First-principles data

We ran r2SCAN+U on PrMn7O12 in C2/m and found that its Pr 5d PDOS at EF (states/eV/Pr atom) is 0.014, its Mn 3d PDOS at EF (states/eV/Mn atom) is 0.20 and its O 2p PDOS at EF (states/eV/O atom) is 0.096.
We ran r²SCAN on Gd₂Pt₃InGa₄ in Cmc2₁ and found that its Gd 5d PDOS at EF (states/eV/Gd atom) is 0.56, its Gd 4f PDOS at EF (states/eV/Gd atom) is 0.047, its Pt 5d PDOS at EF (states/eV/Pt atom) is 0.21, its In 5s PDOS at EF (states/eV/In atom) is 0.069, its In 5p PDOS at EF (states/eV/In atom) is 0.30 and its Ga 4s PDOS at EF (states/eV/Ga atom) is 0.048.